DFT results

We ran LDA on hexagonal MoRu (P6̄m2) (remark: without LO-TO splitting) and found that its highest Γ-point phonon frequency is 173 cm⁻¹. We ran PBE on Ru2SnSeS2 (Pc) and found that its formation energy from the elements is -0.3 eV/atom. We ran r²SCAN on tetragonal Co₂FeIn (P4/mmm) (remark: doubtful: it includes the strain energy of another functional's geometry) and found that its formation energy from the elements is 0.0 eV/atom. We ran PBEsol on rhombohedral ScZnAlO₄ (R3m) (under biaxial strain of -3% in the (0001) plane) and found that its m_e* is 0.42 mₑ. We ran PBEsol on monoclinic ZrTi₂O₆ (C2) and found that its shortest Zr–neighbor distance in the first coordination shell is 1.955 Å and its longest Zr bond length in the first coordination shell is 1.956 Å. When orthorhombic VNbO₄ (Cmmm) is calculated with PBE, the N(E) within ~0.2 eV of E_F is 0.560 states/eV per atom, the spin polarization near the Fermi level is 83.92 % and the largest local magnetic moment (spin contribution) is 1.296 Bohr magnetons. We ran optB88-vdW on rhombohedral MoSTe (R3m) and found that its volume per atom is 22 Å³ per atom. When tetragonal PbRuO₂S (P4/mmm) is calculated with PBE (remark: doubtful), the net magnetization is 0.1 μ_B/atom. When cubic BaCaTi₂O₆ (Fm3̄m) (+1.5% (111) biaxial strain, out-of-plane dimension fixed) is calculated with optB88-vdW (remark: doubtful: the result may have an error that comes from the set-up or the analysis), the orientationally averaged effective hole mass (harmonic average) is 1.255 mₑ. We ran GFN1-xTB (tight binding) on monoclinic CGeSi₁₀ (Cm) and found that its volume per atom is 20 Å³ per atom. When VSn2S2Se4 (Cm) (+2.25% biaxial strain in the (001) plane, other dimensions held) is calculated with PBE+D3(BJ), the N(E) within ~0.2 eV of E_F is 0.494 states/eV per atom, the spin polarization near the Fermi level is 56.95 %, the largest local magnetic moment (spin contribution) is 1.122 Bohr magnetons, the strain energy E_s is 8.163 meV atom⁻¹ and the mean biaxial stress (tension positive) is 2.535 GPa. When tetragonal La₂MnTi₃O₁₀ (I4̄m2) is calculated with SevenNet-0 (machine-learned potential), the lowest ω_opt(Γ) (< 0 if imaginary) is 48.65 cm⁻¹. We ran PBEsol on Cs2PbHgBr6 (P4/mmm) and found that its volume per atom is 37 Å³ per atom. When cubic BaF₂ (Fm3̄m) (same cell size and shape as SrF₂) is calculated with PBEsol, the average distance from each atom to its closest neighbor is 2.497 Å and the average Ba-site bond length (8 nearest neighbors) is 2.497 Å. We ran MACE-MPA-0 (machine-learned potential) on monoclinic TiSiO₄ (P2₁/c) and found that its volume per atom is 9 Å³ per atom. We ran HSE06 on a sheet of AlN and found that its computed E_gap is 4.0 eV. When CaSn3O4 (Cm) is calculated with HSE06@PBE, the computed E_gap is 1.6 eV. We ran r²SCAN on trigonal Ni₃Zn₅O₈ (P3m1) and found that its largest local magnetic moment (spin contribution) is 1.670 Bohr magnetons. We ran PBE+D3(BJ) on 1T-SnSe₂ (under biaxial strain of -2% in the (0001) plane) and found that its ε_zz (z normal to the (0001) plane) is 2.050 %. We ran PBE0 on galena (PbS) and found that its computed E_gap is 1.4 eV. Experimentally, it has a band gap of 0.41 eV (cubic, 298 K). When rhombohedral ordered In₀.₇₅Ga₀.₂₅Sb (R3m) (+1.5% uniaxial strain parallel to [0001]) is calculated with PBE, the strain energy E_s is 1.485 meV atom⁻¹ and the uniaxial normal stress (compression negative) is 0.942 GPa. We ran GW (G0W0@PBEsol) on cristobalite-type BAsO₄ (under biaxial strain of +1.5% in the (110) plane) and found that its computed minimum direct band gap is 7.815 eV. We ran r²SCAN+rVV10 on trigonal CoCu₅Sn₆ (P3̄m1) (-2% uniaxial strain parallel to [11̄00]) and found that its N(E) within ~0.4 eV of E_F is 0.415 states/eV per atom. When rhombohedral Zr₂MoNb₂N₅ (R3m) is calculated with PET-OMAD-S (machine-learned potential), the lowest ω_opt(Γ) (< 0 if imaginary) is 84.08 cm⁻¹.